At the PBE level, a thortveitite-type Cd$_2$As$_2$O$_7$(110) slab [#12] (16.7 Å thick) shows an electron affinity of 5.51 eV.
According to r2SCAN, a ferroelectric orthorhombic ZrO$_2$(010) slab (5.1 Å thick) has an electron affinity of 3.67 eV. In the lab, ZrO2 (phase not stated) shows an electron affinity of 2.5 eV.
According to PBEsol, a sheet of alpha-PtO2 [P-3m1] (2 layers) has an electron affinity of 5.43 eV.
According to PBEsol, the (11$\bar{2}$0) facet of indium gallium aluminum antimonide In$_2$GaAlSb$_4$ [#156] (4.5 Å thick) has an electron affinity of 3.77 eV.
According to HSE06@PBE, a neutral missing sulfur atom (VS) (site 1 of 6) in a sheet of As$_2$S$_3$ (20-site supercell) (remark: doubtful) has an electron affinity of 3.22 eV.
At the HSE06@PBE level, the (010) surface of GeSnO4 [Cmmm] (6.6 Å film) shows an electron affinity of 6.36 eV.
According to LDA, a two-dimensional crystal of 1T-HfS$_2$ (2L) has an electron affinity of 5.48 eV.
At the r2SCAN level, the (110) facet of orthorhombic tridymite (SiO$_2$) [#20] (4.3 Å thick) shows an electron affinity of 2.52 eV. When SiO2 (phase not stated) is measured, the electron affinity is 0.9 eV.
At the PBEsol level, a sheet of Sn2ZrPtS4Se4 shows an electron affinity of 5.29 eV.
At the LDA level, an InGaAlBSb$_4$(010) slab [#8] (10.7 Å thick) shows an electron affinity of 4.28 eV.
According to LDA, the (010) surface of GeSc2SeTe3 [Imm2] (5.8 Å film) has an electron affinity of 4.41 eV.
At the PBE level, a TlSbTe$_2$(11$\bar{2}$0) slab [#166] (4.5 Å thick) shows an electron affinity of 3.49 eV.
According to r2SCAN+D3(BJ), a two-dimensional crystal of 4H-SnSe$_2$ (layer count 1) has an electron affinity of 5.23 eV. In the lab, SnSe2 (P-3m1) shows an electron affinity of 5.18 eV (n-type).
According to PBE0@PBE, an ordered Si$_{0.5}$Ge$_{0.5}$O$_2$(100) slab [#65] (9.2 Å thick) has an electron affinity of 4.76 eV.
According to HSE03, an ordered Zr$_{0.5}$Ti$_{0.5}$O$_2$(100) slab [#119] (3.9 Å thick) has an electron affinity of 3.06 eV.
According to PBEsol, a β-BaZn$_2$As$_2$(101) slab (7.8 Å thick) has an electron affinity of 3.88 eV.
According to r2SCAN+D3(BJ), a two-dimensional crystal of ordered In$_{0.5}$Ga$_{0.5}$Se [#8] (2L) (remark: doubtful) has an electron affinity of 3.71 eV.
According to PBE+D3(BJ), a two-dimensional crystal of W$_3$S$_5$Se [#8] (2L) (remark: doubtful) has an electron affinity of 3.61 eV.
At the r2SCAN level, a two-dimensional crystal of Bi$_3$SbTe$_6$ [#8] (layer count 1) (remark: doubtful) shows an electron affinity of 4.22 eV.
According to HSE06, a sheet of GeTe has an electron affinity of 3.27 eV.
According to PBE, a TiSiO$_4$(100) slab [#65] (9.4 Å thick) has an electron affinity of 6.76 eV.
According to PBE, the (001) surface of Ge4Si [C2/m] (11.0 Å film, hydrogen-capped) has an electron affinity of 3.58 eV.
At the PBE+D4 level, a sheet of Bi2SbAsSeTe5 [Pm] (1 layer) (remark: doubtful) shows an electron affinity of 4.48 eV.
According to LDA, a film, in (11$\bar{2}$0) orientation, of zinc selenide ZnSe (thickness: approx. 8 Å) has an electron affinity of 4.03 eV.